Calculated properties

V2ZrCaO8 (I-4m2) by DFT (r2SCAN) (remark: signs depend on the cell's orientation) -> piezoelectric strain coefficient d15 1.1 pC/N, piezoelectric strain coefficient d31 -0.6 pC/N
Mn2BaAs2 (I4/mmm), at a temperature of 600 K by DFT (r2SCAN) -> phonon frequency below which 50% of the heat is carried for a grain size of 100 nm 62 cm-1, phonon frequency below which 90% of the heat is carried for a grain size of 100 nm 176 cm-1
Cr5RbS8 (C2/m) by DFT (r2SCAN) -> formation energy per atom -1.2 eV atom⁻¹
FeBr2 (C2/m) by r2SCAN+U+rVV10 and HSE06 -> static dielectric constant 7